First-principles data

Task: estimate the PET-OMat-S (machine-learned potential) result for CoNiPAs (Pmm2, No. 25) (at 4 GPa).
Answer: V/N 13 Å3/atom

Task: estimate the PET-MAD-S 1.6 (machine-learned potential) result for ScGaInAlO6 (Cm, No. 8) (+0.8% uniaxial deformation along [010]).
Answer: V/N 12 Å3/atom